Q: What does r2SCAN molecular dynamics give for the recoil ejection of O from the surface of bare α-Al2O3(0001) (outward normal impulse on the oxygen atom, bound to the surface via 3 aluminum neighbors and recessed 0.14 Å from the highest atom, recoil energy 14.14 eV, one trajectory in a 1.37 nm² cell at 0 K)?
A: The upward displacement of the O atom at 39.6 fs is 3.55 Å, the upward displacement of the O atom at 47.93 fs is 4.02 Å, the upward displacement of the O atom at 58.55 fs is 4.54 Å, the upward displacement of the O atom at 69.98 fs is 5.04 Å and the upward displacement of the O atom at 81.94 fs is 5.53 Å.

Task: estimate the r2SCAN molecular dynamics result for the recoil ejection of O from the surface of fluorinated monoclinic ZrO2(001), with 7.5 bridging F per nm² (outward normal impulse on the oxygen atom, bound to the surface via 2 zirconium neighbors and recessed 0.22 Å from the highest atom, recoil energy 10.43 eV, one trajectory in a 1.07 nm² cell at 0 K).
Answer: upward displacement of the O atom at 4.94 fs 0.54 Å, upward displacement of the O atom at 10.75 fs 1.07 Å, upward displacement of the O atom at 16.94 fs 1.50 Å, upward displacement of the O atom at 25.94 fs 2.03 Å, upward displacement of the O atom at 36.87 fs 2.55 Å and upward displacement of the O atom at 49.99 fs 3.06 Å

Task: estimate the r2SCAN molecular dynamics result for the recoil ejection of O from the surface of initially bare TiN(100), then modified (N replaced by 2 O: 1.4 per nm²) (one trajectory with 8.362 eV imparted along the outward normal to the topmost atom, O, held to the surface by 1 O-Ti bond, 0.71 nm² surface cell at 0 K).
Answer: upward displacement of the O atom at 5.7 fs 0.53 Å, upward displacement of the O atom at 13.02 fs 1.06 Å, upward displacement of the O atom at 20.68 fs 1.50 Å, upward displacement of the O atom at 32.07 fs 2.03 Å, upward displacement of the O atom at 46.01 fs 2.56 Å and upward displacement of the O atom at 59.14 fs 3.01 Å